Simulation summary

Within r²SCAN+rVV10//rev-vdW-DF2, the reaction CH3CH2OH* + Cl* → CH3CH2O* + HCl* on Mo(110) (remark: not checked against measurements) is found to have a ΔE_rxn (species adsorbed separately) of 0.96 eV.
Within optB88-vdW//r²SCAN+rVV10, the reaction HfCp2Cl2 → Hf(C5H5)2Cl* + Cl* (HfCp2Cl2 = dichlorobis(cyclopentadienyl)hafnium) at a full inhibitor layer of (dimethylamino)trimethylsilane (bound by SiMe3(NMe2) → SiC5H14N* + ½ H2; 2.0 per nm²), less one molecule per cell, on clean W(110) (1.48 nm² cell) (remark: not checked against measurements) is found to have a reaction energy before product desorption, relative to the separated reactants of -1.72 eV.
Within RPBE//rev-vdW-DF2, the reaction Mo((CH3)3CN)(N(CH3)2)* → Mo((CH3)3CN)* + N(CH3)2* on Si-terminated Mo5Si3(110) (remark: this method puts whole depositions too far uphill; a ligand is bound by another atom than usual) is found to have a ΔE_rxn (species adsorbed separately) of -0.32 eV.
Within r²SCAN+rVV10//rev-vdW-DF2, the reaction H2* + Cl* → HCl* + H* on Ru(0001) precovered with 6.9 Cl per nm² (1.02 nm² cell) (remark: not checked against measurements; an adsorbed state may be short-lived) is found to have a ΔE_rxn (species adsorbed separately) of 0.17 eV.
Within r²SCAN+rVV10, the reaction O-H* + MoO2Cl2 → O-MoO2Cl* + HCl at a full inhibitor layer of butylamine (bound by BuNH2 + OH* → C4H10N* + H2O; 3.6 per nm²) on amorphous Al2O3 with 7.2 OH per nm² (1.11 nm² cell) (remark: not checked against measurements; one patch of a glass that a learned potential made; the slab has a lower form) is found to have a reaction energy before product desorption, relative to the separated reactants of -0.44 eV.
Within RPBE//rev-vdW-DF2, the splitting of Mo(CO)2* into Mo(CO)* and CO* on the tetragonal MoSi2(112) surface with silicon as the outermost layer (remark: this method puts whole depositions too far uphill) is found to have a ΔE_rxn (species adsorbed separately) of 1.25 eV.
Within r²SCAN+rVV10, the reaction [C4H12NSi]H* + HfCl4 → [C4H12NSi]HfCl3* + HCl at a full inhibitor layer of bis(dimethylamino)dimethylsilane (bound by SiMe2(NMe2)2 + 2 H* → SiC4H13N* + C2H7N; 2.0 per nm²) on amorphous WO3 with 4.1 × 10¹⁴ OH/cm² (model of W native oxide) (1.46 nm² cell) (remark: not checked against measurements; a product has no bond to the surface, and might desorb; one patch of a glass that a learned potential made; other bonds change too; the reference layer relaxed to a lower form) is found to have an overall reaction energy, separated reactants to separated products of 0.44 eV.
The reaction Ga (second layer) + Si (top layer) → Ga (top layer) + Si (second layer) (direct exchange between the top two layers; the two bonded atoms swap places directly, with no adatom or vacancy to help) on clean Si(001)-2×1, strained by +1.5% in its plane (2.44 nm² cell) was studied in RPBE//r²SCAN+rVV10 (remark: not checked against measurements; a bare dimer is flat rather than buckled in some state; on this stretched face a flat dimer may be lower), where its net energy change on reaction, ΔE equals -0.44 eV and its reaction energy to the product at the most stable site found equals -0.58 eV.
Within optB88-vdW//rev-vdW-DF2, transfer of one Cl atom from adsorbed cyclo[CH(SiCl)CHCHCHCH] to the surface, giving cyclo[CH(Si)CHCHCHCH]*, on the silicon-terminated (10-12) facet of TaSi2 (remark: not checked against measurements) is found to have a ΔE_rxn (species adsorbed separately) of -0.45 eV.
SiF3I_ads → SiF2I_ads + F_ads on silicon-terminated NiSi2(111) was studied in r²SCAN+rVV10//rev-vdW-DF2 (remark: not checked against measurements), where its ΔE_rxn (species adsorbed separately) equals -0.80 eV.
the reaction CH3CH* → CH3* + CH* on Ni-terminated δ-Ni2Si(100) (axes b < a < c) was studied in optB88-vdW//rev-vdW-DF2 (remark: not checked against measurements), where its ΔE_rxn (species adsorbed separately) equals 0.38 eV.
CH3(ads) → CH2(ads) + H(ads) on NiSi(111) with mixed Ni/Si termination was studied in rev-vdW-DF2 (remark: not checked against measurements), where its ΔE_rxn (species adsorbed separately) equals 0.17 eV.
the reaction CNH* → CN* + H* on Al/Ni-terminated NiAl(110) precovered with 6.4 CN per nm² (0.94 nm² cell) was studied in RPBE//rev-vdW-DF2 (remark: not checked against measurements; the layer rearranges into a higher form than its reference, and a lower one may exist), where its ΔE_rxn (species adsorbed separately) equals 0.32 eV.
the reaction AlH3F* + TaF4* → TaHF4* + AlH2F* on Al-terminated Al3Ta(110) was studied in rev-vdW-DF2 (remark: this method puts whole depositions too far uphill), where its ΔE_rxn (species adsorbed separately) equals -0.24 eV.
cleavage of the Al–CH3CH(CH2)CH3 bond in adsorbed Al(CH3CH(CH2)CH3)Br2, yielding AlBr2* + CH3CH(CH2)CH3*, on Al/Sc-terminated Al3Sc(111) was studied in r²SCAN+rVV10//rev-vdW-DF2 (remark: this method puts whole depositions too far uphill), where its ΔE_rxn (species adsorbed separately) equals 0.32 eV.
The reaction N-H* + HfCl4 → N-HfCl3* + HCl at a full inhibitor layer of butanoic acid (bound by nPrCOOH + NH2* → C4H7O2* + NH3; 4.3 per nm²) on amorphous Si3N4 with 4.3 NH2 and 4.3 NH per 100 Å² of surface (1.16 nm² cell) was studied in ωB97M-V//r²SCAN+rVV10 (remark: not checked against measurements; its edge-sharing tetrahedra may be unusually reactive; one patch of a glass that a learned potential made; the slab has a lower form), where its overall reaction energy, separated reactants to separated products equals -0.27 eV.
Within rev-vdW-DF2, the surface step OSiO(ads) → SiO(ads) + O(ads) on CsCl-structured RuSi(110) with mixed Ru/Si termination (remark: not checked against measurements; the surface itself rearranges; a pose that displaces a surface atom is lower) is found to have a ΔE_rxn (species adsorbed separately) of 0.81 eV.
Within rev-vdW-DF2, the decomposition of surface-bound Al(C2H5)2 to surface-bound Al(C2H5) and C2H5 on aluminum-terminated RuAl(100) (remark: this method puts whole depositions too far uphill) is found to have a ΔE_rxn (species adsorbed separately) of 0.24 eV.
C2H5(ads) → CH3CH(ads) + H(ads) on Ti5Si3(0001) with mixed Si/Ti termination was studied in RPBE//rev-vdW-DF2 (remark: not checked against measurements; its magnetic state may differ from rev-vdW-DF2's; the program warned about an electronic state), where its ΔE_rxn (species adsorbed separately) equals -0.59 eV.
Within r²SCAN+rVV10, the reaction O-H* + Hf(NMe2)4 → O-Hf(NMe2)3* + HNMe2 (Hf(NMe2)4 = tetrakis(dimethylamido)hafnium) at a full inhibitor layer of acetic acid (bound by AcOH + OH* → C2H3O2* + H2O; 3.9 per nm²), less one molecule per cell, on amorphous Ta2O5 film surface with an areal OH density of 4.7/nm² (1.27 nm² cell) (remark: not checked against measurements; one patch of a glass that a learned potential made; the slab has a lower form) is found to have a reaction energy before product desorption, relative to the separated reactants of -2.46 eV.
The reaction H2(g) + CH3* → H* + CH4(g) (exchange with a surface group; the molecule's H atom bonds to the surface group's C atom, and the rest of the molecule stays on the surface) at a surface Ga atom on otherwise clean GaN(11-20) (a neighbouring N bears H, 1.14 nm² cell) was studied in ωB97M-V//r²SCAN+rVV10 (remark: not checked against measurements), where its reaction energy ΔE, separated reactants → separated products equals 0.29 eV, its product-complex energy relative to the separated reactants (products adsorbed, not yet desorbed) equals -0.07 eV and its product desorption energy equals 0.37 eV.
Within r²SCAN+rVV10//rev-vdW-DF2, the reaction Mo(N(CH3)2)4(NH3)* → Mo(HN(CH3)2)(N(CH3)2)3(NH2)* on Mo/N-terminated β-Mo2N(001) (remark: this method puts whole depositions too far uphill; may include the slab's own magnetism) is found to have a ΔE_rxn (species adsorbed separately) of -1.17 eV.
the reaction CH2C* → CH2* + C* on Al-terminated θ-CuAl2(001) was studied in r²SCAN+rVV10//rev-vdW-DF2 (remark: not checked against measurements), where its ΔE_rxn (species adsorbed separately) equals -0.14 eV.
The reaction N-H* + Ru(EtCp)(NC4H4) → N-Ru(NC4H4)* + EtCpH (Ru(EtCp)(NC4H4) = (ethylcyclopentadienyl)(pyrrolyl)ruthenium) on AlN(0001), with NH2 on three in four of the top Al atoms and NH3 on the rest (1.00 nm² cell) was studied in rev-vdW-DF2//r²SCAN+rVV10 (remark: not checked against measurements; the polar slab has an unscreened field), where its reaction energy before product desorption, relative to the separated reactants equals -0.07 eV.